First-principles data

NaZr4Se5 in No. 160 by r2SCAN -> highest magnetic moment on any atom 0.06 Bohr magnetons, μ0M 0.01 T, absolute spin polarisation at the Fermi level 28 %, FM stabilisation energy against the most favourable competing order 0.2 meV per magnetic atom
Nb-doped MoS2 (10^20.7 cm⁻³) grown at 1100 °C with an anion share of 0.9 by VASP (PBEsol with hybrid band edges) (remark: in holes, at the solubility limit) -> base-10 logarithm of the doping limit per cm³ 20.56
ScZrPt in P4/nmm by r2SCAN -> formation enthalpy -0.80 eV per atom
Ba3CaTb8Pd4O20 in No. 43 by r2SCAN -> ρ 8.21 g/cm3, energy above the convex hull of competing phases 31 meV per atom
Pb2Ti7SnO20 in No. 13 by r2SCAN+rVV10 -> ρ 6.04 g/cm3, energy above the convex hull of competing phases 17 meV per atom, cohesive energy Ec 6.12 eV per atom
AcN in No. 186 by HSE06 -> calculated bandgap 0.85 eV
PbInF7 in No. 2 by r2SCAN+rVV10 -> ρ 6.24 g/cm3, energy above the convex hull of competing phases 21 meV per atom, cohesive energy Ec 3.74 eV per atom
Ru: the Ru(0001) surface with 1 C and 1 O added, structure 37baf0 by our DFT code (PBEsol) -> energy change from the start -1.16 eV
α-KHF2, (112) surface by r2SCAN+rVV10 -> specific surface energy 0.33 J/m2
Th5N6H2 in No. 166, (0001) surface by r2SCAN+rVV10 -> specific surface energy 0.67 J/m2
diamond-cubic Ge by r2SCAN+rVV10 -> ρ 5.34 g/cm3, energy above the convex hull of competing phases 0 meV per atom, cohesive energy Ec 4.06 eV per atom; vs experiment: density = 5.323 g/cm³ (diamond cubic, 293 K), cohesive energy = 372 kJ/mol (0 K)
KFe(CN)3 in Fm-3m by r2SCAN+rVV10 -> magnetic moment per atom 0.00 Bohr magnetons per atom
Lu2Ni2In in No. 65 by r2SCAN -> magnetic moment per atom 0.00 Bohr magnetons per atom
Si-doped AlAs (10^17.2 cm⁻³) grown at 900 °C with an anion share of 0.1 by VASP (PBEsol) -> log₁₀(p/cm⁻³) 16.78, common logarithm of the solubility per cubic centimeter 18.72, dopant supersaturation -0.368 eV
LaAl3C3 in R3m by r2SCAN -> calculated bandgap 0.70 eV
Ti on nitride planes Al·Al·Al·Ga·Al·Al·Al on GaN at −2.15% strain, In in channel plane 2 by PBEsol (remark: planes in order from the GaN) -> sheet carrier concentration 19.4 10¹²/cm², average barrier height 1.37 eV, lowest buckling distance among the nitride planes 0.60 Å, 2DEG depth 3.62 Å